DFT results

Formula & Space group & Method & Nearest-neighbour Ti–Cr distance [Å] & Smallest titanium–titanium separation d_min [Å] & Nearest-neighbour Ti–Bi distance [Å] \\
\hline
Ti₈CrBi₂ & Immm & DFT (r2SCAN) & 2.30 & 2.72 & 2.97 \\